Calculated properties

Within DFT-PBE, Ru6Rh7Co (P3m1) (+2% biaxial strain in the (0001) plane, other dimensions held) is found to have a magnetic moment of 0.12 Bohr magnetons per atom. A two-dimensional structure of MoTe2 was studied in revPBE+SOC, where its electron affinity (EA) equals 3.75 eV.